[r²SCAN] AgIn2Ga9 (P4/mmm, No. 123): average Bader volume per Ag atom = 18.3 Å³, average Bader volume per In atom = 24.1 Å³, average Bader volume per Ga atom = 18.9 Å³
[r²SCAN] La2NiPdC (P4/mmm, No. 123): shear modulus = 37.1 GPa, elastic modulus (E) = 98.8 GPa, Poisson's ratio = 0.33, ρ_calc = 7.36 g/cc, bulk modulus B = 96.4 GPa, Ranganathan–Ostoja-Starzewski anisotropy index = 2.2
[r²SCAN] Hf4GaGe (I422, No. 97): 5d orbital population per Hf atom (occupied states) = 3.0, centroid of the occupied Hf 5d PDOS (EF = 0) = -1.39 eV, 4s orbital population per Ga atom (occupied states) = 1.1, centroid of the occupied Ga 4s PDOS (EF = 0) = -6.60 eV, 4p orbital population per Ga atom (occupied states) = 2.5, centroid of the occupied Ga 4p PDOS (EF = 0) = -2.55 eV
[r²SCAN] Ca2CuIn3 (Cm, No. 8): wavelength of the dip in reflectivity = 410 nm, minimum reflectance of the dip = 51 %
[r²SCAN] Hf2Cu2Sn (P4/mbm, No. 127): ε2 at 0.5 eV excluding the intraband (Drude) term = 61, ε2 at 0.75 eV excluding the intraband (Drude) term = 39, ε2 at 1 eV excluding the intraband (Drude) term = 33, ε2 at 1.25 eV excluding the intraband (Drude) term = 28, ε2 at 1.5 eV excluding the intraband (Drude) term = 25, ε2 at 2 eV excluding the intraband (Drude) term = 20
[r²SCAN] MoCoNi4 (C2/m, No. 12): partial DOS of Mo 4d states at EF per eV and Mo atom = 0.69, partial DOS of Co 3d states at EF per eV and Co atom = 0.85, partial DOS of Ni 3d states at EF per eV and Ni atom = 0.52
[r2SCAN+rVV10] KBeVTe3 (P2_1/m, No. 11): 3p orbital population per K atom (occupied states) = 6.0, occupied K 3p band center relative to the valence band maximum = -14.58 eV, 3d orbital population per V atom (occupied states) = 3.8, occupied V 3d band center relative to the valence band maximum = -1.48 eV, 5s orbital population per Te atom (occupied states) = 1.7, occupied Te 5s band center relative to the valence band maximum = -11.11 eV
[r²SCAN] MgHf3Zr4N8 (R-3m, No. 166): real part of the dielectric function at 633 nm = -11, ε″(633 nm) = 2.8
[r²SCAN] NiIrCu (Cmcm), 193Ir Mössbauer spectrum: isomeric shift of iridium referred to Ir metal = 0.52 mm/s
[r²SCAN] CrNiRh2 (I4/mmm, No. 139): average Bader volume per Cr atom = 9.7 Å³, average Bader volume per Ni atom = 11.0 Å³, average Bader volume per Rh atom = 15.3 Å³
[r²SCAN] RaTe2O6 (Cmcm, No. 63): E_form = -1.67 eV atom⁻¹
[r²SCAN] Ti2Nb5Mo4 (C2/m): ε2 at 3 eV excluding the intraband (Drude) term = 19, ε2 at 5 eV excluding the intraband (Drude) term = 17
[r²SCAN] orthorhombic ZnSnN2 (Pna2_1, No. 33), 119Sn Mössbauer effect: tin isomer shift referenced to SnO2 or CaSnO3 = 0.97 mm/s, Sn Mössbauer ΔEQ = 0.20 mm/s, EFG tensor eigenvalue Vzz for Sn = -2.41 ×10²¹ V/m², EFG asymmetry parameter η at the Sn site = 0.12
[r²SCAN] La2MnPt3Ga4 (P-4m2, No. 115): 5d orbital population per Pt atom (occupied states) = 8.9, centroid of the occupied Pt 5d PDOS (EF = 0) = -3.55 eV, 4s orbital population per Ga atom (occupied states) = 1.2, centroid of the occupied Ga 4s PDOS (EF = 0) = -6.63 eV, 4p orbital population per Ga atom (occupied states) = 2.2, centroid of the occupied Ga 4p PDOS (EF = 0) = -2.90 eV
[r2SCAN+rVV10] BaInAsO (Pmc2_1, No. 26): E_form = -1.53 eV atom⁻¹
[r2SCAN+rVV10] ordered Rb0.5K1.5Te (P-4m2, No. 115): E_form = -1.20 eV atom⁻¹
[r2SCAN+rVV10] AgSb2Se4 (C2/m, No. 12): 4d orbital population per Ag atom (occupied states) = 9.8, centroid of the occupied Ag 4d PDOS (EF = 0) = -3.92 eV, 5s orbital population per Sb atom (occupied states) = 1.9, centroid of the occupied Sb 5s PDOS (EF = 0) = -8.66 eV, 5p orbital population per Sb atom (occupied states) = 2.5, 4p orbital population per Se atom (occupied states) = 4.5
[r2SCAN+U] Ag4Cu2F9 (C2/c, No. 15): average Bader volume per Ag atom = 18.0 Å³, average Bader volume per Cu atom = 9.3 Å³, average Bader volume per F atom = 13.4 Å³
[r2SCAN shifted to the HSE06 gap] Sr2ZnF6 (P2_1/c, No. 14): 589 nm refractive index for polarization 23° off the c-axis = 1.46, refractive index for 589 nm light polarised at an angle of 55° to the a-axis = 1.47, n (E ∥ b, λ = 589 nm) = 1.48
[r²SCAN] Hf4WIn3 (P4/mmm, No. 123): ωp = 3.54 eV, Fermi-surface rms average of vF = 3.59 ×10⁵ m/s, ρ0 × λ = 17.4 ×10⁻¹⁶ Ω m², plasma frequency along the direction where it is lowest = 1.28 eV, largest intraband plasma frequency = 4.24 eV, ρ0λ along the best axis = 12.3 ×10⁻¹⁶ Ω m²
[r²SCAN] Sc2Ir5SiB2 (P4/mbm, No. 127): density of states at the Fermi level = 0.24 per eV per atom
[r²SCAN] Y2MgAu4Al3 (P-4m2, No. 115): calculated bandgap energy = 0.00 eV
[r²SCAN] La4SnSi (P-1): atomic volume = 32.3 Å³ per atom
[r²SCAN] AcScO2S (P4mm, No. 99): atomic volume = 19.3 Å³ per atom
[r²SCAN] La2AuAl (P4/mmm, No. 123): ε2 at 3 eV excluding the intraband (Drude) term = 8.0, ε2 at 5 eV excluding the intraband (Drude) term = 7.3
[r²SCAN] V2Ru (Cmcm, No. 63), 99Ru Mössbauer effect: isomeric shift of ruthenium referred to Ru metal = 0.15 mm/s, eQV_zz(Ru) = 0.14 mm/s, EFG tensor eigenvalue Vzz for Ru = 1.79 ×10²¹ V/m², EFG asymmetry parameter η at the Ru site = 0.96
[r2SCAN+rVV10] C12H14O2S (P-1, No. 2): atomic volume = 8.9 Å³ per atom
[r²SCAN] HfZr2Ni9 (P4/mmm, No. 123): CIE 1976 lightness = 84, CIE 1976 a* coordinate = -3, b* value = 4, chroma in the CIE L*a*b* colour space = 5
[r²SCAN] SrZrRh (P4/nmm, No. 129): bulk modulus K = 47 GPa
[r²SCAN] ScPt5Al (P4/mmm, No. 123): density of states at the Fermi level = 0.58 per eV per atom
[HSE06] CrSnSe3 (R-3, No. 148): calculated Eg^dir = 1.42 eV, bandgap calculated with spin–orbit coupling (SOC) = 0.90 eV
[r2SCAN+U] K2TlMoF6 (P21/c): density of states effective mass for electrons = 0.80 m_e, 300 K effective density of conduction-band states NC = 1.8e+19 cm^-3, CB1–CB2 separation within the CBM spin channel = 0.00 eV, energy of the opposite-spin conduction band minimum above the CBM = 0.13 eV, mh = 6.0 m_e, density-of-states mass md* for holes = 4.1 m_e